{"formula": "2H-MoS2", "sg": "P63/mmc", "case": "O on S's site next to Ta on Mo's site, 2H polytype, at the measured lattice, charge -1, Cs symmetry", "xc": "DFT-HSE06", "bond length O-Ta (at the defect) [Å]": 2.047}
{"formula": "TaN(100) (cubic, clean, distorted)", "case": "O atom (bonded to Ta of the surface) of reacted N2O (split into N2 (on Ta) and O (on Ta)), coverage 0.65 per nm²", "xc": "r2SCAN+rVV10", "remark": "the thin slab distorts; the surface is metastable, as it has a lower form; other products may be lower", "bond length O-Ta (to the surface) [Å]": 1.72, "height above the adsorbate-free surface's top heavy atom [Å]": 1.6}